At the r²SCAN level, an ordered alloy with O on 1 of 16 Ge sites in Ge (Fd-3m) (neutral Ge15O cell of symmetry Imm2, in tension along [111], other stresses relaxed) (remark: the cell distorts with no load, and only one orientation of that was followed) shows a stored elastic energy at 1% elongation of 0.9 meV per atom, a stored elastic energy at 2.5% elongation of 5.1 meV per atom, a stored elastic energy at 5% elongation of 19.5 meV per atom, a stored elastic energy at 7.5% elongation of 41.8 meV per atom, a stored elastic energy at 10% elongation of 70.6 meV per atom and a stored elastic energy at 12.5% elongation of 104.0 meV per atom. At the r²SCAN level, CoSi (P2_13) (B20 structure, shear strain on (001) in the [100] direction, with all other stresses relaxed) shows a strain energy at 1.4% shear strain of 0.8 meV per atom, a strain energy at 3.5% shear strain of 5.3 meV per atom, a strain energy at 7% shear strain of 21.3 meV per atom, a strain energy at 10.5% shear strain of 47.1 meV per atom, a strain energy at 14% shear strain of 81.1 meV per atom and a strain energy at 17.5% shear strain of 121.1 meV per atom. According to r²SCAN, ScN (Fm-3m) (under (001)[110] shear, all other stress components relaxed) (remark: past the first instability in r2SCAN) has a strain energy at 21% shear strain of 254.1 meV per atom, a strain energy at 24.5% shear strain of 329.7 meV per atom, a strain energy at 28% shear strain of 405.3 meV per atom and a strain energy at 31.5% shear strain of 477.2 meV per atom. At the r²SCAN level, InP (P6_3mc) (B4 structure, tensile axis ∥ [2-1-10], uniaxial stress state) shows a stored elastic energy at 28.1% elongation of 319.7 meV per atom. According to r²SCAN, W (Pm-3n) (A15 structure, in tension along [111], other stresses relaxed) has a stored elastic energy at 15% elongation of 247.6 meV per atom, a stored elastic energy at 17.5% elongation of 317.7 meV per atom, a stored elastic energy at 20% elongation of 386.4 meV per atom and a stored elastic energy at 22.5% elongation of 453.0 meV per atom. At the r²SCAN level, PdSi (Pnma) (MnP-type, b < a < c, (001)[010] shear, all other stress components relaxed) (remark: the structure may change to another form before the highest stress; past the first instability in r2SCAN) shows a strain energy at 17.5% shear strain of 87.7 meV per atom, a strain energy at 21% shear strain of 112.3 meV per atom, a strain energy at 24.5% shear strain of 137.9 meV per atom, a strain energy at 26.6% shear strain of 154.3 meV per atom, a strain energy at 28% shear strain of 164.5 meV per atom and a strain energy at 29.8% shear strain of 178.3 meV per atom. According to r²SCAN, AlCo (Pm-3m) ([111] compression with full transverse and shear relaxation) (remark: past the first instability in r2SCAN) has an energy increase ΔE over the unstrained state at 30% compressive strain of 3285.1 meV per atom.